Simulation summary

Hf [P6₃/mmc], solute Ru atoms; optB86b-vdW on r2SCAN geometries (remark: the same calculation in r2SCAN missed its lab check on differences between solutes); equilibrium activation enthalpy of vacancy-assisted diffusion, with its most stable site as the zero of energy 2.98 eV
Mo [Im3̄m], solute Nb atoms; optB86b-vdW on r2SCAN geometries (remark: the same calculation in r2SCAN missed its lab check on differences between solutes); equilibrium activation enthalpy of vacancy-assisted diffusion, with its most stable site as the zero of energy 4.12 eV
Zr [P6₃/mmc], solute Ni atoms; r²SCAN (remark: this method missed its lab check on differences between solutes); equilibrium activation enthalpy of vacancy-assisted diffusion, with its most stable site as the zero of energy 2.88 eV
Cu [Fm3̄m], solute Na atoms; PBEsol on r2SCAN geometries (remark: the same calculation in r2SCAN missed its lab check on differences between solutes); equilibrium activation enthalpy of vacancy-assisted diffusion, with its most stable site as the zero of energy 1.72 eV
Rh [Fm3̄m], solute Li atoms; r²SCAN (remark: this method missed its lab check on differences between solutes); equilibrium activation enthalpy of vacancy-assisted diffusion, with its most stable site as the zero of energy 3.48 eV
Ir [Fm3̄m], solute Na atoms; RPBE on r2SCAN geometries (remark: the same calculation in r2SCAN missed its lab check on differences between solutes); equilibrium activation enthalpy of vacancy-assisted diffusion, with its most stable site as the zero of energy 3.72 eV
Ru [P6₃/mmc], solute Co atoms; optB86b-vdW on r2SCAN geometries (remark: the same calculation in r2SCAN missed its lab check on differences between solutes); equilibrium activation enthalpy of vacancy-assisted diffusion, with its most stable site as the zero of energy 4.86 eV
Re [P63/mmc], dissolved Si; PBEsol on r2SCAN geometries (remark: the same calculation in r2SCAN missed its lab check on differences between solutes); equilibrium activation enthalpy of vacancy-assisted diffusion, with its most stable site as the zero of energy 4.75 eV
Nb [Im3̄m], solute W atoms; RPBE on r2SCAN geometries (remark: the same calculation in r2SCAN missed its lab check on differences between solutes); equilibrium activation enthalpy of vacancy-assisted diffusion, with its most stable site as the zero of energy 3.88 eV
Os [P63/mmc], dissolved Al; optB86b-vdW on r2SCAN geometries (remark: the same calculation in r2SCAN missed its lab check on differences between solutes); equilibrium activation enthalpy of vacancy-assisted diffusion, with its most stable site as the zero of energy 5.86 eV
Ta [Im3̄m], solute Si atoms; optB86b-vdW on r2SCAN geometries (remark: the same calculation in r2SCAN missed its lab check on differences between solutes); equilibrium activation enthalpy of vacancy-assisted diffusion, with its most stable site as the zero of energy 3.53 eV
W [Im3̄m], solute Na atoms; RPBE on r2SCAN geometries (remark: the same calculation in r2SCAN missed its lab check on differences between solutes); equilibrium activation enthalpy of vacancy-assisted diffusion, with its most stable site as the zero of energy 4.60 eV